amorphous multicomponent oxide with In, Ga and Zn cations in a mole ratio of 3:1:1, Zn atom (neighbours O at 1.93, 1.96 and 2.03 Å; H at 1.75 Å; nearest metal Ga at 2.89 Å; 1.75 Å from the defect) at an O vacancy with one H 2.2 Å away (charge 0; as H on metal; the missing O was bonded to 2 In and 1 Ga; the metals nearest to the vacant site are In at 1.7 Å, Ga at 1.9 Å, In at 2.9 Å, Zn at 3.2 Å and In at 3.4 Å)
functional: HSE06 on r2SCAN geometries
remark: a learned potential made the glass; it may ionize in a larger cell; this form is never the stable one in HSE06
s-channel spin population in the atom's projector augmented-wave sphere: 0.013 electrons
α minus β p-electron population in the atom's PAW sphere: 0.020 electrons
d component of the site-projected spin magnetisation (PAW sphere): 0.008 electrons

amorphous In-Ga-Zn oxide (In:Ga:Zn = 4:1:1), In atom (neighbours O at 2.02, 2.03, 2.03 and 2.14 Å; nearest metal In at 3.35 Å; 3.93 Å from the defect) at an O vacancy holding one H (charge 0; as H on metal; the missing O was bonded to 3 In; nearest metals Ga at 2.0 Å, In at 2.3 Å, In at 2.3 Å, In at 2.6 Å and In at 3.7 Å)
functional: HSE06 on r2SCAN geometries
remark: a learned potential made the glass; the structure isn't a minimum in HSE06; it may ionize in a larger cell; this form is never the stable one in HSE06
s-channel spin population in the atom's projector augmented-wave sphere: 0.003 electrons
α minus β p-electron population in the atom's PAW sphere: 0.004 electrons
d component of the site-projected spin magnetisation (PAW sphere): 0.001 electrons

low-density a-InGaZnO4 (ρ = 5.24 g/cm³), In atom (neighbours O at 2.03, 2.03, 2.13, 2.27 and 2.35 Å; nearest metal Zn at 3.08 Å; 3.29 Å from the defect) at an O vacancy holding one H (charge 0; as H on metal; the missing O was bonded to 2 In and 1 Ga; nearest metals Ga at 2.0 Å, In at 2.3 Å, In at 2.9 Å, Ga at 3.0 Å and In at 3.5 Å)
functional: DFT-r2SCAN
remark: a learned potential made the glass; it may ionize in a larger cell; this form is never the stable one in HSE06
s-channel spin population in the atom's projector augmented-wave sphere: 0.012 electrons
α minus β p-electron population in the atom's PAW sphere: 0.004 electrons
d component of the site-projected spin magnetisation (PAW sphere): 0.002 electrons

amorphous multicomponent oxide with In, Ga and Zn cations in a mole ratio of 1:4:1, Ga atom (neighbours O at 1.86, 1.93, 1.94, 2.04 and 2.26 Å; H at 1.85 Å; nearest metal Zn at 2.84 Å; 1.85 Å from the defect) at an O vacancy holding one H (charge 0; as H on metal; the missing O was bonded to 2 Ga; nearest metals Ga at 1.7 Å, Ga at 2.1 Å, Ga at 2.7 Å, Zn at 2.8 Å and Zn at 3.1 Å)
functional: LAK on r2SCAN geometries
remark: a learned potential made the glass; it may ionize in a larger cell; this form is never the stable one in HSE06
s-channel spin population in the atom's projector augmented-wave sphere: 0.016 electrons
α minus β p-electron population in the atom's PAW sphere: 0.021 electrons
d component of the site-projected spin magnetisation (PAW sphere): 0.008 electrons

amorphous In-Zn oxide (In:Zn = 5:1), O atom (neighbours In at 2.03 Å (which has 5 O), In at 2.08 Å (4 O), In at 2.16 Å (6 O); 3.38 Å from the defect) at an O vacancy holding one H (charge 0; as H on metal; the missing O was bonded to 3 In; nearest metals In at 2.1 Å, In at 2.1 Å, In at 2.2 Å, In at 3.1 Å and Zn at 3.5 Å)
functional: HSE06 on r2SCAN geometries
remark: a learned potential made the glass; the structure isn't a minimum in HSE06; it may ionize in a larger cell; this form is never the stable one in HSE06
s-channel spin population in the atom's projector augmented-wave sphere: 0.007 electrons
α minus β p-electron population in the atom's PAW sphere: 0.104 electrons

amorphous Ga-Zn oxide (Ga:Zn = 5:1), H atom (neighbours Ga at 1.57 Å (which has 3 O); nearest O at 2.26 and 2.42 Å) at an O vacancy with one H 2.5 Å away (charge 0; as H on metal; the missing O was bonded to 2 Ga and 1 Zn; the metals nearest to the vacant site are Ga at 1.7 Å, Ga at 1.8 Å, Zn at 2.4 Å, Ga at 2.9 Å and Ga at 3.1 Å)
functional: DFT-r2SCAN
remark: a learned potential made the glass; this form is never the stable one in HSE06
s-channel spin population in the atom's projector augmented-wave sphere: 0.001 electrons

amorphous In-Ga-Zn oxide (In:Ga:Zn = 1:1:2), H atom (neighbours Zn at 1.77 Å (which has 3 O), In at 1.93 Å (4 O); nearest O at 2.65 and 2.70 Å) at an O vacancy holding one H (charge 0; as H on metal; the missing O was bonded to 2 In and 2 Zn; nearest metals In at 2.0 Å, Zn at 2.1 Å, In at 2.2 Å, Zn at 2.2 Å and Zn at 3.5 Å)
functional: LAK on r2SCAN geometries
remark: a learned potential made the glass; this form is never the stable one in HSE06
s-channel spin population in the atom's projector augmented-wave sphere: 0.025 electrons

amorphous multicomponent oxide with In, Ga and Zn cations in a mole ratio of 2:3:1, In atom (neighbours O at 2.11, 2.13, 2.14, 2.18 and 2.23 Å; nearest metal Ga at 2.95 Å; 4.95 Å from the defect) at an O vacancy with one H 2.3 Å away (charge 0; as H on metal; the missing O was bonded to 2 Ga and 1 Zn; the metals nearest to the vacant site are Ga at 1.6 Å, Zn at 2.6 Å, Ga at 2.9 Å, Zn at 3.4 Å and Ga at 3.4 Å)
functional: HSE06 on r2SCAN geometries
remark: a learned potential made the glass; this form is never the stable one in HSE06
s-channel spin population in the atom's projector augmented-wave sphere: 0.009 electrons
α minus β p-electron population in the atom's PAW sphere: 0.004 electrons
d component of the site-projected spin magnetisation (PAW sphere): 0.001 electrons